compound; space group; functional; atomic volume [Å3/atom]
orthorhombic N6TiZn3Zr2; Pna2_1; r²SCANh; 12.9